Computed values

titanium nitride ((111) plane strained biaxially by +2%) was studied in HSE06, where its density of electronic states g(E) within roughly 0.2 eV on either side of the Fermi level equals 0.332 states/eV per atom, its average band velocity magnitude at E_F equals 8.892 10⁵ m/s, its energy relative to the unstrained structure equals 14.44 meV/atom and its mean biaxial stress (tension positive) equals 11.93 GPa.
MgIrGa (I4mm) was studied in rSCAN, where its density of electronic states g(E) within roughly 0.2 eV on either side of the Fermi level equals 0.362 states/eV per atom and its average band velocity magnitude at E_F equals 3.395 10⁵ m/s.
Within PBEsol, MnFeB2 (Imm2) is found to have a density of electronic states g(E) within roughly 0.2 eV on either side of the Fermi level of 0.690 states/eV per atom, an average band velocity magnitude at E_F of 2.563 10⁵ m/s, a Voigt–Reuss–Hill shear modulus of 158.1 GPa, a VRH Young's modulus of 401.5 GPa, a polycrystalline Poisson's ratio ν (Hill average) of 0.270 and a polycrystalline longitudinal sound velocity of 8.676 km s⁻¹.
Sn3Ge3C4 (R3m) was studied in PBEsol, where its density of electronic states g(E) within roughly 0.2 eV on either side of the Fermi level equals 0.318 states/eV per atom.
Within LDA, Ni2CuAl4 (I4/mmm) (lattice parameters set to Ni2CuZn4 values) is found to have a density of electronic states g(E) within roughly 0.2 eV on either side of the Fermi level of 0.327 states/eV per atom and a largest atomic spin magnetic moment of 0.000 μB.
Within r2SCAN, Ti2W (I4/mmm) is found to have a density of electronic states g(E) within roughly 0.2 eV on either side of the Fermi level of 1.595 states/eV per atom, an average band velocity magnitude at E_F of 2.772 10⁵ m/s, a Voigt–Reuss–Hill shear modulus of 40.27 GPa, a VRH Young's modulus of 110.6 GPa, a second-order elastic constant C11 of 239.4 GPa and a second-order elastic constant C12 of 115.0 GPa.
palladium diantimonide (Pnnm) was studied in PBEsol, where its density of electronic states g(E) within roughly 0.2 eV on either side of the Fermi level equals 0.420 states/eV per atom, its Voigt–Reuss–Hill shear modulus equals 30.84 GPa, its VRH Young's modulus equals 83.70 GPa, its directionally averaged bare plasma frequency equals 4.628 eV, its directionally averaged resistivity–mean free path product equals 15.79 10⁻¹⁶ Ω m² and its polycrystalline Poisson's ratio ν (Hill average) equals 0.357.
Within vdW-DF2, Ti2Mo2Pt (I4/mmm) is found to have a density of electronic states g(E) within roughly 0.2 eV on either side of the Fermi level of 0.631 states/eV per atom.
Within r2SCAN, GaAl3N3As (R3m) is found to have a density of electronic states g(E) within roughly 0.2 eV on either side of the Fermi level of 0.148 states/eV per atom.
Within TM, cubic perovskite strontium ferrate(IV) (Pm-3m) ([001] axis strained by +4.5%, remaining dimensions unchanged) is found to have a density of electronic states g(E) within roughly 0.2 eV on either side of the Fermi level of 0.228 states/eV per atom, a near-E_F spin polarization of -23.92 %, a largest atomic spin magnetic moment of 2.947 μB, an energy relative to the unstrained structure of 18.11 meV/atom and a σ_uniaxial (tensile > 0) of 10.84 GPa. Measurements on unstrained SrFeO3 (cubic perovskite, Pm-3m) find an ordered moment of 2.7 μB (for Fe, 77 K, stoichiometric, helical order).
Within r2SCAN+SOC, Ru2Al3 (I4/mmm) is found to have a density of electronic states g(E) within roughly 0.2 eV on either side of the Fermi level of 0.242 states/eV per atom.
Within rev-vdW-DF2, CoAuBi3 (P21/m) is found to have a density of electronic states g(E) within roughly 0.2 eV on either side of the Fermi level of 0.607 states/eV per atom.
BaAu3Ag2 (P6/mmm) was studied in TM, where its density of electronic states g(E) within roughly 0.2 eV on either side of the Fermi level equals 0.466 states/eV per atom.
Pd4SnBi (F-43m) (lattice parameters set to Ag4SnBi values) was studied in PBEsol, where its density of electronic states g(E) within roughly 0.2 eV on either side of the Fermi level equals 1.160 states/eV per atom.
Within HSE06, NbZrAg (I4mm) (lattice parameters set to HfZrAg values) is found to have a density of electronic states g(E) within roughly 0.2 eV on either side of the Fermi level of 1.261 states/eV per atom and an average band velocity magnitude at E_F of 2.811 10⁵ m/s.
Within HISS+SOC, Mo3Rh (P63/mmc) (on the lattice of Ru3Rh) is found to have a density of electronic states g(E) within roughly 0.2 eV on either side of the Fermi level of 0.900 states/eV per atom.
CrNbWN3 (P3m1) was studied in r2SCAN (remark: not the ground state; doubtful), where its density of electronic states g(E) within roughly 0.2 eV on either side of the Fermi level equals 0.618 states/eV per atom.
TiRh4Zn2Al (P4/mmm) was studied in MS-PBEl, where its density of electronic states g(E) within roughly 0.2 eV on either side of the Fermi level equals 0.210 states/eV per atom.
Within r2SCAN, Mg5PdIn (P4/mmm) is found to have a density of electronic states g(E) within roughly 0.2 eV on either side of the Fermi level of 0.317 states/eV per atom.
Ca2N2H (C2/c) (on the lattice of Ba2N2H) was studied in HSE06 (remark: doubtful: the k-mesh, or the interpolation on it, may be too coarse), where its density of electronic states g(E) within roughly 0.2 eV on either side of the Fermi level equals 0.183 states/eV per atom.
Ba2Zn4AlGaSn2 (Amm2) was studied in LDA (remark: doubtful), where its density of electronic states g(E) within roughly 0.2 eV on either side of the Fermi level equals 0.381 states/eV per atom.
Within PBEsol, Sc3Ru2Si (P4/mmm) is found to have a density of electronic states g(E) within roughly 0.2 eV on either side of the Fermi level of 0.368 states/eV per atom, a Voigt–Reuss–Hill shear modulus of 66.48 GPa, a VRH Young's modulus of 171.9 GPa, a second-order elastic constant C11 of 221.1 GPa, a second-order elastic constant C12 of 105.5 GPa and a second-order elastic constant C13 of 93.64 GPa.
Within PBEsol, WPtCu (P4/nmm) ((110) plane strained biaxially by +2%) is found to have a density of electronic states g(E) within roughly 0.2 eV on either side of the Fermi level of 0.459 states/eV per atom, an energy relative to the unstrained structure of 8.631 meV/atom and a mean biaxial stress (tension positive) of 4.630 GPa.
TaWMo2P4 (Amm2) was studied in HSEsol+SOC, where its density of electronic states g(E) within roughly 0.2 eV on either side of the Fermi level equals 0.263 states/eV per atom.